DFT results

A hydrogen–yttrium defect pair (H_i–Y_Zr) in monoclinic ZrO2 (P2_1/c) (charge -1, spin 1/2, about C1 symmetry, nucleus: Zr with 7 O at 2.14 to 2.26 Å and 1 H at 2.35 Å, with the most spin) was studied in PBEsol on HSE06 geometries (remark: not checked against measurements; this charge is never the stable one; the sign means little, as η is near 1), where its quadrupole coupling eQVzz/h of ⁹¹Zr equals 6.70 MHz. A vacancy–aluminum defect pair (V_O–Al_Si) in zircon-type ZrSiO4 (charge +2, spin 1/2, about C1 symmetry, nucleus: Zr with 8 O at 2.13 to 2.32 Å, 4.73 Å from the atom with the most spin) was studied in PBEsol on HSE06 geometries, where its quadrupole coupling eQVzz/h of ⁹¹Zr equals -23.8 MHz and its net spin on the atom (in its Voronoi cell) equals 0.002 electrons. A tantalum–gallium defect pair (Ta_Hf–Ga_Hf) in HfZrO4 (Pc) (polar orthorhombic phase, Hf and Zr in alternate (001) planes, charge -1, spin 1/2, about C1 symmetry, nucleus: Zr with 7 O at 2.08 to 2.29 Å, 3.39 Å from the atom with the most spin) was studied in r2SCAN on HSE06 geometries (remark: not checked against measurements), where its quadrupole coupling eQVzz/h of ⁹¹Zr equals 27.6 MHz. O on N's site next to Zr on Al's site in wurtzite AlN (P63mc) (charge +1, spin 1/2, about Cs symmetry, nucleus: Zr with 4 N at 2.04 to 2.69 Å and 1 O at 2.20 Å, part of the defect and with the most spin) was studied in r2SCAN on HSE06 geometries (remark: not checked against measurements), where its quadrupole coupling eQVzz/h of ⁹¹Zr equals 16.9 MHz.